Calculated properties

## intermetallic Au5CuBi [P4/mmm], Ag at the Bi position (Ag_Bi), 1/4 substitution
PET-OMat-S (machine-learned potential) results
substitution energy E_sub: 0.09 eV

## intermetallic BaMgAu2Zn2(10-10) slab [P-3m1], 11.7 Å slab
r2SCAN results
work function: 3.96 eV

## Al5P2Sb3(100) slab [Imm2], 8.3 Å slab
HSE06 results
IP: 5.62 eV

## B2CCo2Gd(100) slab [I4/mmm], 5.3 Å slab
PBEsol results
surface energy γ: 2.49 J/m^2

## intermetallic Mg4NiCu2(0001) slab [R-3m], 21.0 Å slab
HISS results
DOS near EF (about ±0.2 eV): 0.345 states/eV per atom

## intermetallic Au2ZnAl2(100) slab [Pmmn], 10.7 Å slab
PBEsol results
theoretical energy band gap: 0.00 eV

## MgPb4S4Se(100) slab [Imm2], 6.1 Å slab
revTPSS results
theoretical energy band gap: 0.00 eV

## lithium titanium nitride Li2TiN2 [P-3m1], (11-20)-oriented surface, 7.6 Å slab
rev-vdW-DF2 results
EA: 3.06 eV